At the RPBE//rev-vdW-DF2 level, the reaction PFO* → PO* + F* on Ru(0001) (remark: not checked against measurements) shows a reaction energy (each species adsorbed separately) of 0.16 eV. At the optB88-vdW//rev-vdW-DF2 level, the reaction CH3CH2CHCH2* → CH3CHCHCH2* + H* on Mo(110) (remark: not checked against measurements) shows a reaction energy (each species adsorbed separately) of -0.50 eV.